DFT results

Crystal  Space group  Case  Functional  Result
NiSn  #194  -  r2SCAN  density ρ 8.67 g/cm3; E_hull (compound itself excluded from the hull) -16 meV atom⁻¹; E_coh 4.17 eV per atom; DOS at the Fermi level 0.48 per eV per atom
Bi2ZnTe2S2  #166  -  HSE06  calculated energy band gap 1.25 eV
CdIn4As4Te  #82  -  a fit to the RPA's screening (on r2SCAN's bands)  inverse screening radius 1.14 Å⁻¹
HfCu2P2  #164  -  r2SCAN  total magnetic moment per atom 0.00 μ_B/atom
KGd(CO3)2  C2/c  (11-1) surface  r2SCAN  valence band maximum below the vacuum level 5.89 eV
Zn16Sn16O47S  #1  -  r2SCANh  heat of formation -1.71 eV per atom
(221) LiRhAl2 surface  #63  -  r2SCAN  workfunction 3.84 eV
BaAlSi  P63/mmc  -  r2SCAN  surface energy γ of the lowest-energy face in its most stable termination 0.65 J/m2
(132) SrCaLaCu2ZnSi3 surface  #12  -  r2SCAN  surface energy per unit area 0.99 J/m2
Sn7GeW8O33  #1  -  r2SCAN+U  calculated energy band gap 1.54 eV
LiAgCuMg4In2AlS10  #5  -  derived from HSE06, and from the study of doping limits (r2SCAN, against HSE06's band edges)  doping-limit window width 0.96 eV
In2B3N3Se3  #3  -  r2SCAN  r2SCAN electronic dielectric constant 3.39
PtCu6  #166  -  r2SCAN  density ρ 11.29 g/cm3; E_hull (compound itself excluded from the hull) 52 meV atom⁻¹; E_coh 4.20 eV per atom; DOS at the Fermi level 0.29 per eV per atom
LiCa2InSi2  #62  -  r2SCAN  total magnetic moment per atom 0.00 μ_B/atom
Co2Pt5Cu2  #164  -  r2SCAN  shear elastic modulus 91 GPa; Young modulus 242 GPa
ZrFe2Si2  #139  -  r2SCAN  total magnetic moment per atom 0.00 μ_B/atom
Ba2Sn2Bi  #65  -  r2SCAN+rVV10  shear elastic modulus 17 GPa; Young modulus 45 GPa
In18MoN20  Pmn21  -  r2SCAN  heat of formation -0.09 eV per atom
(10-17) Zr15Ag2Hg2Sb surface  #167  -  r2SCAN+rVV10  surface energy per unit area 2.08 J/m2
Li3In3GeTe4Se4  P-4  -  r2SCAN+rVV10  heat of formation -0.72 eV per atom
GeS  Pmmn  -  r2SCAN+rVV10  total magnetic moment per atom 0.00 μ_B/atom
(001) Sc7Pd40Sn8Si surface  #139  -  r2SCAN  surface energy per unit area 1.44 J/m2
Ta2Nb3V2B4C4  #71  -  r2SCAN  heat of formation -0.79 eV per atom
(11-20) YPt7O15F surface  #146  -  r2SCAN  surface energy per unit area 1.39 J/m2